First-principles data

ωB97X-D3(BJ) predicts that the gas-phase oxidative addition Cu(hfac) + NH3 → CuH(hfac)(NH2) (hfac: hexafluoroacetylacetonate) has a Hirshfeld atomic charge on copper in reactant 1 of 0.47 e, a length of the reacting N–H bond in the second reactant of 1.01 angstrom, a Mayer bond order of the reacting N-H bond in the second reactant of 1.00 and a Hirshfeld charge of the nitrogen atom in the second reactant of -0.33 e.

LAK on r2SCAN geometries predicts that a Zn atom (bonded to 4 O; to 5 O without the defect; 2.39 Å from the defect) at an O vacancy with one H 2.2 Å away (charge -1; as H on metal; the missing O was bonded to 2 Ga and 1 Zn; the metals nearest to the vacant site are Ga at 1.4 Å, Ga at 1.6 Å, Zn at 2.4 Å, Ga at 2.7 Å and Zn at 3.1 Å) in amorphous gallium zinc oxide with an atomic Ga:Zn ratio of 5:1 (remark: such values missed their lab check; a learned potential made the glass; metals trap two of the electrons) has an electric quadrupole interaction constant C_Q(⁶⁷Zn) of 31.3 MHz.

r2SCAN gives a lanthanum–nitrogen defect pair (La(Hf)–N(O)) in HfZrO₄ (hafnium zirconate) (Pc, No. 7) (polar orthorhombic phase, alternating Hf/Zr (001) layers, charge state +2, O site coordinated by 2 Hf (2.12–2.24 Å) and 2 Zr (2.15–2.26 Å)) (remark: such values missed their lab check) a defect-induced change in the 1s binding energy of one oxygen atom 4.3 Å from the center of the defect (initial-state model, relative to the perfect crystal) of 0.47 eV, a defect-induced change in the 1s binding energy of one oxygen atom 4.7 Å from the center of the defect (initial-state model, relative to the perfect crystal) of 0.51 eV, a defect-induced change in the 1s binding energy of one oxygen atom 5.0 Å from the center of the defect (initial-state model, relative to the perfect crystal) of 0.61 eV and a defect-induced change in the 1s binding energy of one oxygen atom 5.1 Å from the center of the defect (initial-state model, relative to the perfect crystal) of 0.59 eV.

rev-vdW-DF2 gives the reaction Mo(N(CH3)2)4* → Mo(CH3NCH2)(N(CH3)2)3* + H* on Si-terminated Mo5Si3(110) a length of the breaking C-H bond in the transition state of 1.61 angstrom, a magnitude of the TS imaginary frequency with the slab atoms held fixed of 957 1/cm, a total net Bader charge of the adsorbed species in the TS geometry of -1.06 e and a zero-point vibrational energy correction to the forward reaction barrier of -0.18 eV.

r2SCAN gives the recoil ejection of H from the surface of H-modified Si(100) (10.2 H atoms/nm² added to the clean p(2×2) buckled-dimer surface) (T = 0 K, cell area A = 1.18 nm², outward recoil ⊥ surface, outermost H bound to 1 surface Si) (remark: this method missed its lab check on differences between elements' cohesive energies) a single-point removal energy of neutral H with no geometry optimization of 3.50 eV.

PBEsol ΔSCF on r2SCAN+rVV10 geometries predicts that a Cl atom (in Cl4H5HfN3Ta; bonded to Ta; Cl-Ta 2.42 Å; one of 3 alike) of the adsorbed product of the step Hf-N-H* + TaCl5 → Hf-N-TaCl4* + HCl (earlier: HfCl4 binds at N-H and loses Cl as HCl, then NH3 replaces the grafted group's Cl with NH2, releasing HCl (three times)) on β-Si₃N₄ (0001) with surface densities of 6.0 nm⁻² for NH₂ and 6.0 nm⁻² for NH (surface coverage 0.67 nm⁻²) (remark: not checked against measurements; the product may have lower forms) has a Cl 2p3/2 chemical shift referenced to gas-phase TaCl₅, mean of 5 Cl bonded to Ta of -3.96 eV.

PBE0-D3(BJ)/SMD//B3LYP-D4 predicts that the aqueous cleavage of the Si-O bond of Si(CH3)(OH)2-OSiH3 (a cluster model of a low-k organosilicate) by OH⁻ (4 further explicit waters, etchant at 1 mol/L, associative path) (remark: this method missed its lab check) has a ΔG‡(25 °C, largest rise from reactants or any earlier minimum) of 71.0 kJ mol⁻¹ and a log10 of the reaction rate per bond in 1/s from the Eyring equation at 25 °C with 1 M etchant of 0.4.

optB88-vdW//rev-vdW-DF2 gives CH₃CH₂OH* → CH₃CHOH* + H* on ethylbenzene-precovered Mo(110) (1.7 molecules/nm²) (1.75 nm² cell, PhEt: ethylbenzene) (remark: the same calculation in rev-vdW-DF2 missed its lab check on clean surfaces' barriers; the search may have missed a lower arrangement of the layer) an ETS − EIS, with the adsorbed reactant as initial state of 0.76 eV and a reverse activation barrier from the separately adsorbed products of 1.10 eV.

r2SCAN on HSE06 geometries predicts that a phosphorus–phosphorus defect pair (P(Si)–P(Si)) in zircon-type hafnium orthosilicate (charge +1, spin 1/2, about C1 symmetry, nucleus: O with 1 P at 1.68 Å and 2 Hf at 2.13 to 2.15 Å, 1.68 Å from the atom with the most spin) (remark: this charge is never the stable one) has an e²qQ/h for ¹⁷O of -3.99 MHz and a Voronoi atomic spin population ρ of 0.166 electrons.

RPBE at r2SCAN's lattice gives O on P's site in zinc-blende InP (F-43m) (charge 0, Td symmetry) (remark: may depend on the cell's size and k-points) a mean separation of the defect's oxygen atom from 4 neighbouring indium atoms of 2.329 angstrom.

r2SCAN ΔSCF on r2SCAN+rVV10 geometries gives an N atom (bonded to 2 C and Si) of intact adsorbed SiH(NMe2)3 on distorted cubic TaN(100) without adsorbates (surface coverage 0.65 nm⁻²) (remark: not checked against measurements; the thin slab distorts; the surface is metastable, as it has a lower form; the slab is probably too thin, so it may be 0.4 eV off; the hole is probably overscreened in this small cell) a ΔBE(N 1s) vs. N bonded to 2 C and Si in SiH(NMe2)3(g) (adsorbate-free surface work function added) of -1.03 eV and a final-state (screening) part of the N 1s shift (relative to N bonded to 2 C and Si in gaseous SiH(NMe2)3, after adding the adsorbate-free surface's work function) of -1.61 eV.

RPBE//r2SCAN+rVV10 gives the reaction Ga-O-H* + LaCp3 → Ga-O-La(C5H5)2* + CpH (next cycle's ligand exchange; following O-H* + GaMe3 → O-GaMe2* + CH4 and then O-GaMe2* + H2O → O-GaMe(OH)* + CH4 and then O-GaMe(OH)* + H2O → O-Ga(OH)2* + CH4; the grafted Ga is bonded to one O and one OH of the surface) on α-cristobalite SiO2(101) with 4.9 single silanols per nm² (1.63 nm² cell) (remark: r2SCAN+rVV10 missed its lab check on barriers; the reference surface relaxed to a lower form; the starting fragment isn't quite the equation's) an intrinsic activation energy (adsorbed state to transition state) of 0.67 eV, a transition-state energy relative to the separated reactants of 0.58 eV, a reverse barrier from the adsorbed products of 0.73 eV and an overall Ea (max. rise from any state to a later state, incl. desorption) of 0.67 eV.